Simulation summary

r2SCAN+rVV10 gives SbBSe in R-3m a N(E) within ~0.2 eV of EF of 0.125 states/eV per atom, a modulus of rigidity (Hill average) of 26.45 GPa, a VRH Young's modulus of 67.71 GPa, an elastic tensor component C11 of 141.3 GPa, an elastic tensor component C12 of 48.72 GPa and an elastic tensor component C13 of 13.42 GPa. DFT (LDA) predicts that A15 Nb3Si in Pm-3n (-1.2% biaxial strain in the (111) plane) has a N(E) within ~0.2 eV of EF of 1.241 states/eV per atom, a strain energy of 4.622 meV per atom and an average in-plane normal stress (+ tensile, − compressive) of -3.939 GPa. DFT-PBEsol predicts that Pt3RuZr2Si4 in P-4m2, no. 115 (at p = 5 GPa) has a N(E) within ~0.2 eV of EF of 0.332 states/eV per atom. vdW-DF-cx predicts that Mo2Ti in Fd-3m, no. 227 (in the unit cell of ZrMo2) has a N(E) within ~0.2 eV of EF of 0.625 states/eV per atom.